Simulation summary

LaCeCu$_2$Bi$_2$Sb$_2$ [P4mm, no. 99], Mössbauer signal from 121Sb nuclei by r2SCAN+rVV10 -> average isomer shift relative to InSb 1.26 mm/s